## AlTaSi in P3212, #153
MS-B86bl results
average volume per atom: 15.5 Å³/atom

## CuGePSe in R3m, #160, Bi-for-Se substitution (BiSe), site fraction 1/13
LDA results
remark: doubtful: it includes the strain energy of another functional's geometry
ΔE_sub: 1.78 eV